Simulation summary

Q: What does GGA-PBEsol give for F2 Nb1 Te1 (P4/mmm, No. 123) (+1.2% equibiaxial strain in (001)) (remark: without LO-TO splitting)?
A: The top optical phonon is 483 cm⁻¹.

Q: What does MACE-MPA-0+D3(BJ) (machine-learned potential) give for the zinc tantalum oxide Zn2Ta2O7 (Fd-3m, No. 227)?
A: The energy of formation is -2.33 eV per atom.

Task: estimate the GGA-PBE result for the tantalum niobium carbide Ta5NbC6 (P-6, No. 174).
Answer: lattice constant a 5.307 Å, lattice constant c 6.032 Å, density 12.07 g/cm³, mean distance to the nearest neighbour 2.170 Å, shortest distance from Nb to its first shell of neighbours 2.221 Å and longest distance from Nb to its first shell of neighbours 2.221 Å

Task: estimate the GGA-PBEsol result for rock-salt barium sulphide (uniaxial strain ε = -1% along [001]).
Answer: static permittivity 14.4
When unstrained BaS (Fm-3m) is measured, the static permittivity is 11.3.

Task: estimate the GGA-PBEsol result for a sheet of MnI2 (remark: not the ground state).
Answer: largest spin moment on one atom 4.338 μB

Task: estimate the DFT-LDA result for the zinc copper sulfide ZnCu3S4 (P4mm, No. 99) (fixed CdCu3S4 cell).
Answer: density of states within about 0.2 eV of the Fermi level 0.371 states/eV per atom

Q: What does SevenNet-0 (machine-learned potential) give for As1 Ga2 P1 (P3m1, No. 156) (remark: without LO-TO splitting)?
A: The top optical phonon is 334 cm⁻¹.

Q: What does GGA-PBEsol give for the indium aluminum oxide InAl3O6 (R3, No. 146) ((0001) biaxial strain, ε_∥ = +2.4%, ε_⊥ = 0) (remark: doubtful)?
A: The hole mass (harmonic mean over directions) is 2.829 m_e and the energy relative to the unstrained cell is 17.70 meV/atom.

Q: What does PBE+D3(BJ) give for the platinum nickel telluride PtNiTe2 (R3m, No. 160) ((0001) biaxial strain, ε_∥ = +1%, ε_⊥ = 0)?
A: The density of states within about 0.2 eV of the Fermi level is 0.525 states/eV per atom, the mean Fermi velocity is 6.848 10⁵ m/s, the energy relative to the unstrained cell is 2.718 meV/atom and the mean in-plane stress, positive in tension is 2.104 GPa.

Q: What does rev-vdW-DF2 give for the zirconium titanium silicide ZrTi3Si8 (Amm2, No. 38) (remark: doubtful: the average over energy may be far from the value at the Fermi level itself, and can even change the other way)?
A: The density of states within about 0.4 eV of the Fermi level is 0.294 states/eV per atom.

Task: estimate the GGA-PBE result for the terbium manganese germanide TbMn6Ge6 (P6/mmm, No. 191).
Answer: energy of formation -0.31 eV per atom

Q: What does GGA-PBE give for C7 Si6 Sn1 (R3m, No. 160) (shear strain of +6.75% between the [0001] and [1-100] directions)?
A: The energy relative to the unstrained cell is 21.64 meV/atom and the shear stress is 9.120 GPa.